Compound  Symmetry  System  Functional  Mean distance to the nearest neighbour [Å]  Distance between the film's outermost nuclei [Å]  Shortest distance between two atoms [Å]
(11-20)-oriented ordered InP0.5Sb0.5 surface  R3m, rhombohedral  film thickness 8.7 Å  DFT (PBEsol)  2.605  7.695  2.526
(10-10)-oriented PtPdSi surface  P-62m, hexagonal  film thickness 11.1 Å  DFT (PBEsol)  2.410  9.587  2.332
(11-20)-oriented ordered Ga0.6Al0.4P0.2As0.8 surface  R3m, rhombohedral  film thickness 8.1 Å  DFT (PBE)  2.432  6.630  2.340
NbMoAs2  Imm2  (100) surface, 8.3 Å film  DFT-LDA  2.510  7.108  2.474